Within r²SCAN, a free-standing 1.78 nm thick (001) film of TiSi2 [Cmcm] (10 atomic layers, 300 K, current along [100]) (remark: not checked against measurements) is found to have a ballistic conductance per width of 6.62 G₀/nm, a ballistic conductance per cross-sectional area of 0.288 ×10¹⁵ S/m², a ratio to the bulk's ballistic conductance per area of 0.794 and a ratio to the bulk's conductivity (at the same constant relaxation time) of 0.723.